r²SCAN predicts that a dangling bond of N3≡Ga• type near the Si3N4 interface with both polar faces of Al0.25Ga0.75N (0.6 Å into the Al0.25Ga0.75N from interface 1, the metal face, (0001), of Al0.25Ga0.75N against Si3N4, total charge +1, reaction: Ga-H + H on an anion → bare Ga + H2) (remark: one path at one site in one model; not checked against measurements) has an energy of the initial state relative to the neutral dangling bond alone, H2 in the gas and a hole at the valence edge of Al0.25Ga0.75N of -3.08 eV, an energy of the transition state relative to the neutral dangling bond alone, H2 in the gas and a hole at the valence edge of Al0.25Ga0.75N of -1.78 eV and an energy of the final state relative to the neutral dangling bond alone, H2 in the gas and a hole at the valence edge of Al0.25Ga0.75N of -2.16 eV.